Relaxed structures from a DFT study of an O vacancy near the interface of amorphous HfO2 on amorphous SiO2

They can include metastable forms and reference structures, such as a clean host or a free molecule. Learned potentials proposed many of the starting structures, and made any amorphous part.

A reaction's end (H2Hf40O149Si35), relaxed in r2SCAN:
226
Lattice="11 0 0 0 11 0 0 0 24.3671" pbc="T T T"
O 6.976 3.677 0.065
Si 7.953 2.385 0.193
Hf 7.961 7.351 0.167
Hf 3.164 10.637 0.331
H 0.348 1.417 0.609
H 10.597 1.55 0.585
O 1.2 3.383 0.574
O 1.22 9.104 0.6
O 7.005 1.255 0.93
Hf 4.324 7.526 0.871
O 9.261 2.842 1.092
Hf 10.578 4.667 1.159
O 6.205 7.996 1.239
O 8.995 8.665 1.391
Hf 10.957 10.58 1.4
O 8.677 5.816 1.481
Hf 7.289 10.099 1.487
O 9.046 0.169 1.938
O 3.942 0.845 1.881
O 3.461 9.221 1.901
Hf 2.222 2.073 2.061
O 0.634 5.929 2.271
O 4.176 3.364 2.526
O 3.431 6.673 2.466
Hf 5.646 1.942 2.692
O 0.209 1.338 2.89
O 0.221 9.159 2.915
O 5.828 10.791 2.926
O 7.378 2.999 2.986
Hf 9.245 1.887 3.112
O 9.825 4.134 3.224
Hf 7.904 4.971 3.225
Hf 1.663 7.654 3.219
O 7.564 9.161 3.307
O 1.497 3.462 3.413
Hf 9.362 8.304 3.377
Hf 3.717 10.454 3.508
O 5.984 5.501 3.639
Hf 4.016 5.072 3.674
O 2.572 1.036 3.941
O 8.191 0.6 4.343
Hf 0.403 5.004 4.328
O 8.37 6.683 4.313
O 10.946 7.144 4.397
O 2.743 8.771 4.491
O 5.379 1.689 4.635
O 2.206 5.987 4.586
Hf 6.671 10.111 4.846
Hf 1.147 1.992 5.002
O 10.017 2.318 5.147
O 4.683 10.186 5.229
O 3.883 3.882 5.323
O 9.302 9.12 5.295
O 7.668 4.437 5.446
O 6.157 8.18 5.437
O 4.492 6.291 5.582
O 0.308 0.168 5.687
Hf 6.556 6.231 5.704
O 1.282 3.893 5.829
O 10.193 5.317 6.013
Hf 9.22 0.332 6.064
Hf 4.134 8.373 6.137
Hf 9.843 7.327 6.197
Hf 4.468 2.201 6.338
O 2.44 1.653 6.622
Hf 9.117 3.619 6.571
Hf 2.766 5.162 6.591
O 7.309 10.655 6.687
O 8.396 1.834 7.137
O 8.068 6.817 7.056
O 0.471 8.046 7.132
Hf 0.84 10.086 7.24
O 2.789 9.724 7.353
O 4.902 0.565 7.535
O 3.159 7.031 7.452
O 5.935 2.892 7.584
O 9.81 10.318 7.76
O 3.437 3.698 7.941
O 5.098 8.746 7.893
O 0.01 3.057 7.995
O 1.266 5.513 8.036
O 5.849 5.778 8.054
Hf 6.787 0.984 8.22
Hf 1.837 2.256 8.503
O 8.811 4.258 8.47
O 0.891 0.476 8.695
Hf 1.68 7.42 8.798
Hf 7.805 6.046 8.939
Hf 4.04 10.341 8.946
Hf 5.127 4.012 9.231
Hf 10.83 4.636 9.232
O 9.801 6.5 9.265
Hf 4.915 7.369 9.336
O 3.336 1.273 9.494
O 8.444 1.131 9.641
O 0.435 8.951 9.586
O 6.113 10.45 9.587
O 3.199 8.488 9.665
Hf 10.098 10.809 9.732
O 6.948 7.601 9.813
O 3.813 5.785 9.917
O 5.975 2.208 10.042
O 6.887 4.636 10.183
O 1.395 3.541 10.27
O 1.086 6.282 10.507
Hf 7.978 2.916 10.58
O 9.067 9.275 10.655
O 9.844 3.708 10.89
Hf 10.419 7.684 10.9
O 4 3.64 11.003
Hf 7.061 9.359 10.996
O 10.832 0.91 11.148
O 5.133 8.326 11.291
O 3.9 10.58 11.255
Hf 4.194 1.668 11.379
Hf 2.604 5.069 11.443
Hf 0.278 2.626 11.892
O 8.995 6.643 11.918
Si 4.186 9.301 12.201
O 7.345 10.894 12.171
O 2.373 1.887 12.33
O 7.843 2.442 12.444
O 0.358 7.944 12.583
O 5.42 1.566 12.899
O 1.046 4.361 12.966
O 3.496 5.912 12.995
O 7.272 8.215 12.988
O 2.935 8.693 13.02
Si 6.985 1.193 13.05
Si 8.408 7.065 13.338
O 5.219 9.744 13.408
Si 1.857 1.437 13.837
O 0.331 1.927 13.778
O 1.988 10.865 14.003
Si 0.067 7.638 14.132
O 7.719 5.87 14.175
Si 6.169 8.675 14.153
O 9.662 4.173 14.257
O 9.462 7.815 14.325
Si 0.258 4.586 14.416
Si 4.329 6.045 14.366
O 5.367 7.312 14.415
Si 2.32 9.357 14.382
O 7.394 0.929 14.591
O 5.075 4.615 14.595
O 0.443 6.168 14.641
O 2.808 2.18 14.889
O 0.985 8.668 14.96
Si 8.417 4.763 15.142
O 7.044 9.389 15.312
O 3.414 9.314 15.571
O 7.233 3.809 15.742
O 3.473 6.295 15.74
O 0.721 3.912 15.81
Si 7.651 10.864 15.756
Si 5.614 3.914 15.96
O 9.209 10.947 16.222
O 4.957 2.458 16.273
Si 3.403 2.014 16.381
O 9.147 5.447 16.41
O 0.309 1.466 16.843
O 3.095 0.528 16.909
O 6.85 0.273 17.09
Si 0.904 2.977 17.11
Si 3.365 9.956 17.053
O 5.08 4.833 17.208
Si 4.206 6.213 17.193
Si 10.006 0.685 17.435
O 2.507 2.945 17.364
O 5.319 7.363 17.448
O 4.768 9.854 17.764
Si 8.95 5.734 17.978
O 2.361 9.095 17.983
O 9.161 1.831 18.247
O 7.638 6.581 18.206
Si 6.174 10.384 18.236
O 3.091 6.494 18.336
O 0.171 3.498 18.467
O 10.223 6.561 18.508
Si 6.439 7.522 18.609
O 7.004 9.042 18.609
O 10.356 10.575 18.563
O 8.725 4.362 18.792
Si 2.603 7.888 19.048
Si 9.704 3.124 19.076
O 5.986 0.296 19.533
O 1.23 7.609 19.792
Si 10.681 7.243 19.89
O 5.887 7.069 20.067
Si 9.897 10.215 20.079
O 3.656 8.373 20.194
O 9.87 8.608 20.219
O 8.438 10.794 20.448
Si 7.032 0.538 20.72
O 9.7 2.889 20.695
O 7.23 2.126 20.829
O 10.469 6.185 21.104
Si 4.725 7.547 21.098
O 10.963 10.909 21.089
Si 8.389 2.876 21.659
O 3.919 6.285 21.728
O 7.842 4.346 22.045
O 6.348 0.012 22.071
O 5.439 8.518 22.2
Si 0.471 0.26 22.573
O 0.932 1.842 22.644
O 5.201 4.197 22.593
O 2.603 4.042 22.744
Si 10.554 6.609 22.666
O 0.888 7.584 22.726
O 1.857 10.293 22.817
Si 3.87 5.096 22.854
Si 6.065 9.768 23.03
O 8.572 2.059 23.074
Si 6.661 4.626 23.135
O 9.274 7.441 23.095
Si 1.92 2.8 23.54
Si 1.679 8.725 23.473
O 6.681 6.152 23.579
O 10.706 5.372 23.701
O 3.256 8.486 23.748
O 10.522 10.726 23.74
O 7.424 9.366 23.834
O 2.946 1.75 24.246
O 3.916 5.81 24.296
O 5.14 10.297 24.263

A reaction's end (H2Hf40O149Si35), relaxed in r2SCAN:
226
Lattice="11 0 0 0 11 0 0 0 24.3671" pbc="T T T"
O 6.977 3.669 0.07
Si 7.961 2.381 0.195
Hf 7.979 7.346 0.17
Hf 3.246 10.707 0.278
H 0.373 1.371 0.634
H 10.62 1.509 0.603
O 1.204 3.371 0.576
O 1.022 8.846 0.672
O 7.017 1.25 0.934
Hf 4.325 7.544 0.874
O 9.273 2.835 1.089
Hf 10.575 4.667 1.155
O 6.213 8.013 1.237
O 8.986 8.661 1.413
Hf 10.952 10.53 1.401
O 8.686 5.801 1.472
Hf 7.286 10.092 1.488
O 9.058 0.157 1.947
O 3.947 0.869 1.864
O 3.45 9.251 1.864
Hf 2.223 2.089 2.066
O 0.638 5.922 2.268
O 4.177 3.371 2.527
O 3.434 6.692 2.459
Hf 5.653 1.952 2.702
O 0.221 1.346 2.902
O 5.814 10.802 2.917
O 7.385 3.003 2.98
O 0.201 9.206 2.987
Hf 9.257 1.882 3.108
O 9.828 4.136 3.223
Hf 7.907 4.97 3.225
Hf 1.63 7.671 3.17
O 7.548 9.182 3.321
O 1.505 3.471 3.41
Hf 9.347 8.329 3.402
Hf 3.699 10.452 3.487
O 5.984 5.509 3.626
Hf 4.012 5.088 3.669
O 2.582 1.049 3.934
O 8.188 0.608 4.342
Hf 0.406 5.011 4.323
O 8.355 6.695 4.31
O 10.932 7.144 4.384
O 2.74 8.766 4.452
O 5.403 1.696 4.646
O 2.203 5.996 4.575
Hf 6.647 10.142 4.848
Hf 1.145 1.995 4.999
O 10.015 2.322 5.147
O 4.656 10.2 5.217
O 3.884 3.89 5.315
O 9.296 9.125 5.319
O 7.666 4.446 5.436
O 6.144 8.201 5.43
O 4.492 6.3 5.568
O 0.305 0.175 5.693
Hf 6.556 6.253 5.684
O 1.281 3.896 5.824
O 10.193 5.32 6.01
Hf 9.215 0.336 6.064
Hf 4.119 8.382 6.121
Hf 9.845 7.325 6.202
Hf 4.467 2.213 6.337
O 2.44 1.659 6.619
Hf 9.111 3.624 6.565
Hf 2.764 5.169 6.58
O 7.301 10.666 6.687
O 8.062 6.822 7.049
O 8.392 1.841 7.136
O 0.471 8.049 7.129
Hf 0.832 10.091 7.246
O 2.782 9.732 7.342
O 3.155 7.037 7.44
O 4.9 0.574 7.529
O 5.933 2.902 7.585
O 9.804 10.331 7.766
O 3.437 3.706 7.934
O 5.089 8.754 7.88
O 0.008 3.062 7.992
O 1.266 5.516 8.029
O 5.843 5.786 8.056
Hf 6.784 0.995 8.22
Hf 1.837 2.263 8.499
O 8.808 4.265 8.465
O 0.892 0.482 8.699
Hf 1.681 7.423 8.793
Hf 7.801 6.052 8.932
Hf 4.036 10.349 8.936
Hf 5.123 4.023 9.228
Hf 10.828 4.643 9.225
O 9.799 6.51 9.251
Hf 4.914 7.379 9.324
O 3.337 1.284 9.49
O 8.442 1.141 9.641
O 0.434 8.956 9.579
O 6.108 10.457 9.581
O 3.196 8.497 9.656
Hf 10.094 10.82 9.735
O 6.947 7.611 9.802
O 3.806 5.797 9.912
O 5.974 2.216 10.041
O 6.885 4.645 10.18
O 1.394 3.549 10.265
O 1.081 6.285 10.499
Hf 7.978 2.927 10.576
O 9.066 9.281 10.652
O 9.844 3.718 10.886
Hf 10.417 7.689 10.89
O 4 3.65 11
Hf 7.059 9.365 10.988
O 10.829 0.918 11.153
O 5.131 8.334 11.284
O 3.9 10.588 11.251
Hf 4.197 1.676 11.376
Hf 2.603 5.078 11.438
Hf 0.278 2.636 11.889
O 8.991 6.647 11.904
Si 4.186 9.309 12.195
O 7.344 10.902 12.162
O 2.375 1.895 12.327
O 7.845 2.451 12.44
O 0.358 7.942 12.575
O 5.423 1.572 12.898
Si 6.989 1.199 13.044
O 1.046 4.369 12.964
O 3.494 5.921 12.991
O 7.271 8.219 12.979
O 2.934 8.702 13.015
Si 8.406 7.068 13.326
O 5.22 9.749 13.403
Si 1.857 1.445 13.833
O 0.332 1.937 13.775
O 1.988 10.874 14.001
Si 0.067 7.642 14.124
Si 6.171 8.68 14.145
O 7.716 5.873 14.162
O 9.662 4.18 14.253
O 9.461 7.816 14.313
Si 0.258 4.592 14.414
Si 4.328 6.053 14.361
O 5.368 7.318 14.41
Si 2.319 9.365 14.377
O 7.413 0.93 14.581
O 5.071 4.621 14.589
O 0.443 6.174 14.642
O 2.807 2.188 14.887
O 0.982 8.676 14.95
Si 8.413 4.769 15.132
O 7.049 9.392 15.304
O 3.411 9.32 15.568
O 7.231 3.813 15.731
O 3.475 6.303 15.737
Si 7.657 10.866 15.749
O 0.717 3.918 15.81
Si 5.613 3.919 15.954
O 9.21 10.938 16.235
O 4.955 2.465 16.271
Si 3.401 2.021 16.378
O 9.136 5.457 16.402
O 0.307 1.469 16.84
O 3.096 0.534 16.906
Si 3.364 9.962 17.05
O 6.841 0.282 17.071
Si 0.901 2.981 17.109
O 5.084 4.84 17.202
Si 4.211 6.222 17.189
Si 10.011 0.683 17.441
O 2.505 2.95 17.363
O 5.326 7.369 17.444
O 4.767 9.858 17.763
Si 8.946 5.734 17.973
O 2.361 9.102 17.98
O 7.64 6.585 18.217
Si 6.176 10.391 18.222
O 9.16 1.826 18.251
O 3.099 6.502 18.335
O 0.167 3.498 18.467
O 10.225 6.553 18.502
Si 6.443 7.533 18.605
O 7.012 9.052 18.593
O 10.381 10.584 18.576
O 8.718 4.357 18.779
Si 2.603 7.894 19.045
Si 9.7 3.124 19.074
O 6 0.304 19.52
O 1.227 7.606 19.78
Si 10.681 7.237 19.884
O 5.89 7.094 20.068
Si 9.914 10.209 20.086
O 3.651 8.383 20.195
O 9.867 8.602 20.211
O 8.457 10.803 20.447
Si 7.045 0.535 20.709
O 9.692 2.897 20.694
O 7.226 2.123 20.836
O 10.467 6.178 21.098
Si 4.717 7.549 21.095
O 10.981 10.876 21.117
Si 8.384 2.881 21.661
O 3.916 6.278 21.708
O 7.827 4.347 22.048
O 6.357 10.985 22.049
O 5.418 8.503 22.225
Si 0.435 0.246 22.614
O 5.188 4.201 22.615
O 0.904 1.828 22.668
O 2.585 4.048 22.735
Si 10.582 6.599 22.66
O 0.922 7.569 22.685
Si 3.854 5.105 22.849
O 1.807 10.285 22.949
Si 6.101 9.746 23.02
O 8.575 2.061 23.073
Si 6.653 4.625 23.148
O 9.304 7.428 23.111
Si 1.906 2.804 23.531
O 6.681 6.15 23.596
Si 1.625 8.683 23.563
O 10.731 5.357 23.692
O 3.222 8.534 23.797
O 7.458 9.349 23.818
O 10.466 10.697 23.755
O 2.965 1.762 24.205
O 3.89 5.842 24.279
O 5.199 10.293 24.268

A reaction's end (H2Hf40O149Si35), relaxed in r2SCAN:
226
Lattice="11 0 0 0 11 0 0 0 24.3671" pbc="T T T"
O 7.005 3.584 0.054
Si 8.038 2.325 0.162
Hf 7.931 7.325 0.173
Hf 3.384 10.763 0.213
O 1.202 3.345 0.574
O 1.103 8.898 0.778
O 7.131 1.177 0.916
Hf 4.308 7.54 0.886
H 1.617 0.597 0.993
O 9.327 2.78 1.079
Hf 10.543 4.635 1.156
O 6.189 8.039 1.205
O 8.639 5.746 1.456
O 8.888 8.576 1.475
Hf 7.357 10.091 1.527
Hf 0.096 10.566 1.648
O 3.681 9.336 1.758
O 3.889 0.884 1.865
O 9.144 0.075 2.084
Hf 2.288 2.236 2.072
O 0.569 5.905 2.301
O 4.129 3.369 2.513
O 3.362 6.719 2.464
Hf 5.642 1.921 2.726
H 1.763 10.431 2.729
O 0.268 1.391 2.821
O 7.379 2.954 2.946
O 5.829 10.858 2.873
O 0.033 9.039 3.041
Hf 9.247 1.879 3.111
O 9.783 4.121 3.228
Hf 7.841 4.928 3.186
Hf 1.519 7.619 3.215
O 1.512 3.541 3.406
O 7.486 9.205 3.389
Hf 9.22 8.254 3.464
Hf 3.543 10.438 3.458
O 5.921 5.474 3.569
Hf 3.942 5.105 3.67
O 2.694 1.233 3.988
O 8.239 6.633 4.295
O 8.161 0.631 4.366
Hf 0.335 4.986 4.369
O 2.692 8.721 4.441
O 10.849 7.068 4.467
O 2.141 5.986 4.605
O 5.485 1.694 4.678
Hf 6.549 10.225 4.847
Hf 1.174 2.002 5.031
O 10.017 2.331 5.118
O 4.557 10.223 5.186
O 3.867 3.881 5.309
O 7.59 4.409 5.422
O 6.089 8.232 5.422
O 9.285 9.065 5.384
O 4.46 6.299 5.531
Hf 6.531 6.272 5.641
O 0.305 0.172 5.668
O 1.266 3.885 5.845
Hf 9.2 0.288 6.059
O 10.138 5.279 6.075
Hf 4.092 8.394 6.109
Hf 4.457 2.203 6.328
Hf 9.854 7.309 6.298
Hf 9.029 3.6 6.544
Hf 2.759 5.167 6.588
O 2.428 1.644 6.651
O 7.278 10.649 6.685
O 8.009 6.804 7.033
O 8.4 1.797 7.135
O 0.505 8.054 7.143
Hf 0.842 10.099 7.24
O 2.784 9.731 7.341
O 3.171 7.03 7.45
O 4.891 0.569 7.522
O 5.928 2.889 7.581
O 9.815 10.319 7.769
O 3.431 3.696 7.934
O 5.08 8.755 7.877
O 0.013 3.032 8.014
O 1.264 5.517 8.019
O 5.812 5.77 8.07
Hf 6.777 0.985 8.221
Hf 1.839 2.254 8.532
O 8.778 4.229 8.463
O 0.905 0.462 8.712
Hf 1.695 7.418 8.807
Hf 7.778 6.035 8.919
Hf 4.035 10.348 8.942
Hf 5.115 4.015 9.227
Hf 10.818 4.63 9.197
O 9.788 6.517 9.171
Hf 4.906 7.376 9.312
O 3.354 1.283 9.51
O 8.444 1.131 9.635
O 0.438 8.945 9.583
O 6.105 10.453 9.575
O 3.196 8.507 9.662
Hf 10.099 10.814 9.739
O 6.942 7.601 9.789
O 3.775 5.806 9.908
O 5.98 2.21 10.041
O 6.875 4.64 10.184
O 1.397 3.553 10.266
O 1.057 6.273 10.49
Hf 7.99 2.927 10.556
O 9.063 9.268 10.632
O 9.849 3.732 10.875
Hf 10.409 7.672 10.863
O 4.009 3.651 11.003
Hf 7.059 9.354 10.977
O 10.834 0.928 11.145
O 5.133 8.331 11.281
O 3.919 10.594 11.268
Hf 4.227 1.676 11.393
Hf 2.603 5.073 11.439
Hf 0.277 2.645 11.889
O 8.99 6.623 11.879
O 7.359 10.887 12.146
Si 4.2 9.307 12.203
O 2.391 1.911 12.322
O 7.89 2.436 12.421
O 0.351 7.964 12.54
O 5.471 1.57 12.911
Si 7.039 1.188 13.038
O 1.059 4.378 12.952
O 3.51 5.915 12.988
O 7.276 8.203 12.956
O 2.944 8.7 13.018
Si 8.413 7.054 13.303
O 5.238 9.742 13.411
Si 1.877 1.46 13.827
O 0.349 1.942 13.772
O 2.023 10.889 13.99
Si 0.069 7.663 14.091
Si 6.198 8.672 14.141
O 7.733 5.867 14.157
O 9.688 4.19 14.252
O 9.464 7.816 14.282
Si 0.28 4.616 14.403
Si 4.348 6.048 14.356
O 5.388 7.314 14.409
Si 2.323 9.376 14.37
O 7.526 0.904 14.557
O 5.098 4.621 14.587
O 0.465 6.2 14.608
O 2.828 2.204 14.88
O 0.967 8.707 14.921
Si 8.441 4.778 15.136
O 7.103 9.375 15.285
O 3.398 9.314 15.574
O 7.261 3.823 15.741
O 3.494 6.298 15.731
Si 7.715 10.847 15.744
O 0.761 3.957 15.795
Si 5.64 3.925 15.955
O 4.977 2.471 16.267
O 9.245 10.898 16.321
Si 3.422 2.031 16.371
O 9.18 5.477 16.393
O 0.327 1.51 16.807
O 3.102 0.545 16.894
O 6.83 0.284 17.011
Si 3.358 9.97 17.049
Si 0.93 3.014 17.091
O 5.111 4.849 17.201
Si 4.237 6.23 17.18
O 2.532 2.968 17.355
O 5.355 7.38 17.415
Si 10.073 0.709 17.471
O 4.762 9.864 17.756
Si 8.989 5.77 17.963
O 2.364 9.111 17.993
O 9.192 1.859 18.237
O 7.694 6.646 18.174
Si 6.173 10.417 18.183
O 3.131 6.517 18.328
O 0.192 3.537 18.444
O 10.268 6.572 18.521
Si 6.471 7.556 18.576
O 7.006 9.086 18.584
O 10.568 10.703 18.654
O 8.738 4.394 18.765
Si 9.726 3.163 19.055
Si 2.638 7.903 19.051
O 6.01 0.382 19.446
O 1.28 7.6 19.816
Si 10.723 7.267 19.9
O 5.929 7.081 20.031
Si 9.982 10.265 20.11
O 3.705 8.392 20.183
O 9.931 8.655 20.185
O 8.5 10.866 20.255
Si 7.106 0.586 20.592
O 9.732 2.946 20.676
O 7.27 2.168 20.781
O 10.487 6.234 21.131
Si 4.773 7.548 21.071
O 10.863 10.875 21.332
Si 8.419 2.906 21.636
O 3.975 6.285 21.7
O 6.525 10.949 21.929
O 7.832 4.352 22.056
O 5.501 8.494 22.189
O 5.179 4.17 22.632
O 0.963 1.885 22.652
O 2.566 4.113 22.715
Si 10.564 6.642 22.699
Si 0.425 0.343 22.768
Si 3.869 5.118 22.843
O 0.884 7.632 22.783
Si 6.185 9.768 22.927
O 8.63 2.056 23.023
O 1.774 10.324 23.032
O 9.261 7.451 23.116
Si 6.651 4.572 23.165
Si 1.956 2.842 23.522
O 6.652 6.088 23.644
Si 1.645 8.727 23.641
O 10.709 5.388 23.722
O 3.249 8.554 23.776
O 7.46 9.371 23.844
O 5.191 10.464 24.005
O 10.56 0.037 24.071
O 3.088 1.863 24.156
O 3.874 5.841 24.277

A reaction's end (Hf40O149Si35), relaxed in r2SCAN:
224
Lattice="11 0 0 0 11 0 0 0 24.3671" pbc="T T T"
O 6.992 3.644 0.058
Si 7.975 2.35 0.174
Hf 7.965 7.34 0.163
Hf 3.123 10.646 0.327
O 1.168 9.201 0.52
O 1.129 3.285 0.551
O 7.026 1.226 0.931
Hf 4.327 7.578 0.862
O 9.281 2.797 1.066
Hf 10.566 4.631 1.14
O 6.219 7.985 1.248
O 8.982 8.643 1.399
O 8.678 5.79 1.458
Hf 7.286 10.078 1.498
Hf 10.996 10.632 1.479
O 3.95 0.85 1.867
O 3.391 9.199 1.909
O 9.049 0.13 1.991
Hf 2.2 2.048 2.034
O 0.651 5.883 2.257
O 4.197 3.372 2.522
O 3.46 6.675 2.457
O 0.203 1.36 2.713
Hf 5.644 1.933 2.679
O 0.251 9.127 2.899
O 5.812 10.775 2.919
O 7.382 2.998 2.968
Hf 9.226 1.889 3.079
O 9.823 4.126 3.206
Hf 7.912 4.97 3.209
Hf 1.695 7.631 3.221
O 7.57 9.166 3.332
O 1.485 3.426 3.425
Hf 9.374 8.308 3.377
Hf 3.697 10.453 3.494
O 6.001 5.514 3.637
Hf 4.04 5.073 3.664
O 2.551 1.028 3.933
Hf 0.414 4.988 4.307
O 8.38 6.685 4.3
O 8.176 0.62 4.35
O 10.957 7.125 4.383
O 2.74 8.759 4.504
O 5.391 1.679 4.629
O 2.224 5.97 4.571
Hf 6.655 10.136 4.843
Hf 1.186 2.012 5.034
O 10.047 2.31 5.108
O 4.664 10.19 5.22
O 3.905 3.881 5.32
O 9.351 9.12 5.294
O 7.675 4.435 5.434
O 6.162 8.195 5.439
O 4.508 6.294 5.58
O 0.33 0.173 5.665
Hf 6.573 6.246 5.685
O 1.304 3.905 5.836
Hf 9.236 0.324 6.044
O 10.206 5.304 5.995
Hf 4.143 8.376 6.138
Hf 9.867 7.314 6.187
Hf 4.499 2.208 6.34
Hf 9.123 3.612 6.546
O 2.47 1.659 6.627
Hf 2.789 5.163 6.589
O 7.325 10.648 6.685
O 8.085 6.817 7.044
O 8.424 1.824 7.125
O 0.487 8.041 7.13
Hf 0.857 10.082 7.216
O 2.804 9.725 7.353
O 4.922 0.565 7.535
O 3.174 7.03 7.455
O 5.964 2.889 7.59
O 9.834 10.323 7.75
O 3.46 3.699 7.941
O 5.111 8.748 7.894
O 0.035 3.043 7.987
O 1.28 5.513 8.031
O 5.858 5.776 8.061
Hf 6.813 0.974 8.217
O 8.833 4.264 8.437
Hf 1.858 2.25 8.514
O 0.922 0.462 8.68
Hf 1.692 7.419 8.802
Hf 7.817 6.04 8.927
Hf 4.056 10.341 8.946
Hf 5.144 4.01 9.237
Hf 10.842 4.629 9.215
O 9.812 6.493 9.264
Hf 4.929 7.368 9.334
O 3.359 1.275 9.499
O 8.46 1.122 9.639
O 0.442 8.943 9.592
O 6.133 10.446 9.587
O 3.211 8.489 9.665
Hf 10.125 10.794 9.723
O 6.963 7.595 9.81
O 3.827 5.785 9.923
O 5.988 2.202 10.052
O 6.915 4.624 10.175
O 1.409 3.54 10.265
O 1.098 6.277 10.503
Hf 7.988 2.897 10.59
O 9.082 9.273 10.656
O 9.852 3.701 10.874
Hf 10.423 7.671 10.901
O 4.016 3.64 11.007
Hf 7.076 9.353 10.997
O 10.858 0.912 11.126
O 5.147 8.326 11.291
O 3.919 10.581 11.255
Hf 4.213 1.667 11.388
Hf 2.614 5.068 11.442
Hf 0.287 2.627 11.884
O 8.988 6.644 11.918
Si 4.196 9.299 12.199
O 7.349 10.884 12.181
O 2.384 1.89 12.329
O 7.863 2.427 12.455
O 0.364 7.914 12.585
O 5.436 1.564 12.913
O 1.042 4.359 12.965
O 3.496 5.911 12.998
O 7.271 8.214 13.001
O 2.935 8.691 13.005
Si 6.999 1.182 13.066
Si 8.405 7.061 13.342
O 5.218 9.739 13.416
Si 1.857 1.433 13.83
O 0.331 1.921 13.766
O 1.981 10.86 13.986
Si 0.068 7.622 14.134
O 7.715 5.866 14.18
Si 6.167 8.672 14.164
O 9.655 4.168 14.257
O 9.465 7.806 14.327
Si 0.253 4.575 14.417
Si 4.324 6.043 14.373
O 5.363 7.309 14.427
Si 2.315 9.353 14.366
O 7.414 0.916 14.606
O 5.068 4.613 14.602
O 0.442 6.155 14.656
O 2.803 2.172 14.89
O 0.984 8.662 14.95
Si 8.413 4.759 15.146
O 7.034 9.385 15.331
O 3.405 9.312 15.556
O 3.46 6.29 15.743
O 7.225 3.811 15.751
O 0.712 3.889 15.806
Si 7.65 10.854 15.781
Si 5.605 3.911 15.968
O 4.947 2.455 16.279
O 9.206 10.914 16.263
Si 3.393 2.009 16.383
O 9.152 5.439 16.412
O 3.081 0.522 16.906
O 0.298 1.45 16.865
Si 3.355 9.95 17.038
O 6.847 0.28 17.111
Si 0.891 2.965 17.115
O 5.064 4.829 17.215
Si 4.183 6.205 17.201
O 2.496 2.937 17.368
Si 9.988 0.686 17.465
O 5.287 7.36 17.463
O 4.766 9.847 17.727
Si 8.94 5.748 17.974
O 2.358 9.089 17.974
O 9.125 1.857 18.217
O 7.616 6.586 18.17
Si 6.153 10.383 18.241
O 3.062 6.483 18.341
O 0.152 3.499 18.464
O 10.2 6.593 18.508
Si 6.424 7.522 18.605
O 6.987 9.043 18.608
O 10.334 10.627 18.645
O 8.715 4.386 18.804
Si 2.592 7.887 19.047
Si 9.68 3.132 19.063
O 5.912 0.273 19.547
O 1.212 7.636 19.791
Si 10.665 7.262 19.894
O 5.894 7.072 20.072
Si 9.826 10.227 20.137
O 3.655 8.368 20.187
O 9.846 8.618 20.244
O 8.34 10.761 20.46
Si 6.95 0.53 20.74
O 9.662 2.86 20.674
O 7.175 2.116 20.818
O 10.462 6.19 21.099
Si 4.726 7.548 21.096
O 10.801 10.922 21.229
Si 8.354 2.852 21.637
O 3.923 6.285 21.723
O 7.831 4.328 22.03
O 6.267 0.026 22.104
O 5.431 8.51 22.213
O 1.024 1.942 22.47
Si 0.486 0.403 22.594
O 5.197 4.196 22.614
Si 10.56 6.608 22.661
O 0.886 7.596 22.704
O 2.609 4.091 22.802
O 1.803 10.335 22.764
Si 3.886 5.122 22.872
O 8.541 2.023 23.039
Si 6.669 4.606 23.14
O 9.291 7.452 23.102
Si 6.046 9.759 23.058
Si 1.656 8.769 23.42
Si 1.915 2.814 23.519
O 6.703 6.133 23.575
O 10.72 5.37 23.693
O 3.223 8.528 23.728
O 7.43 9.369 23.826
O 10.659 0.224 23.949
O 2.908 1.724 24.224
O 3.947 5.862 24.298
O 5.134 10.221 24.331
